Calculated properties

[DFT (PBEsol)] (100)-oriented Pb4CaS5 surface in Immm, 8.3 Å thin film: VBM depth below vacuum = 4.5 eV
[r2SCAN meta-GGA] ZrCoSi in Pnma, Ti substituting for Zr, 1 in 8: length of lattice vector a = 6.418 Å, length of lattice vector b = 3.828 Å, cell parameter along the c axis = 7.040 Å, mean distance between the dopant and its 16 nearest neighbours = 2.949 Å, ΔV/V (per-atom volumes) = -1.494 %